Computed values

With DD-r2SCANH, we obtain for rhombohedral MgTe (magnesium telluride) [R3̄m, No. 166] ((0001)-plane biaxial strain: +1%) a calculated band gap of 3.30 eV. As measured, unstrained MgTe (phase not stated) has a band gap of 3.5 eV (approximate value).

With DFT (PBEsol), we obtain for monoclinic Ba₂SiGeO₆ [P2₁, No. 4] a density of 4.811 g/cm³, a mean distance to the nearest neighbour of 1.861 Å, a lattice constant a of 4.567 Å, a lattice constant b of 12.64 Å, a lattice constant c of 5.636 Å and a β of the conventional cell of 90.18 °.